Computed values

With r2SCAN meta-GGA, we obtain for YU2S2 (R-3m, no. 166) (remark: the magnetic order is undecided) a magnetic moment of 0.00 μB per atom.

Calculations on Ag3CuF6 (P2_1/c, no. 14) with r2SCAN+rVV10 yield a magnetic moment of 0.20 μB per atom.

With r2SCAN+D4, we obtain for La2TeI4 (P2_1/m, no. 11) a magnetic moment of 0.00 μB per atom.

Calculations on As2Te (P2/c, no. 13) with r2SCAN+D4 yield a magnetic moment of 0.00 μB per atom.

With DFT (PBE), we obtain for tetradymite-type Sb2Te2Se (R-3m, no. 166) a magnetic moment of 0.00 μB per atom.

With r2SCAN meta-GGA, we obtain for CdTe2 (Pa-3, no. 205) a magnetic moment of 0.00 μB per atom.

With r2SCAN meta-GGA, we obtain for LuThTaO6 (P-1, no. 2) a magnetic moment of 0.00 μB per atom.

With r2SCAN meta-GGA, we obtain for LaMnCoGe2 (P4/nmm, no. 129) a magnetic moment of 0.00 μB per atom.

Calculations on Th3O4S2 (I4/mmm, no. 139) with r2SCAN+rVV10 yield a magnetic moment of 0.00 μB per atom.

With r2SCAN+rVV10, we obtain for IrTeBr (P-3m1) a magnetic moment of 0.00 μB per atom.

Calculations on Rb2S (P4_2/mnm, no. 136) with r2SCAN+rVV10 yield a magnetic moment of 0.00 μB per atom.

With r2SCAN meta-GGA, we obtain for KCuF2 (I4_1/amd, no. 141) a magnetic moment of 0.00 μB per atom.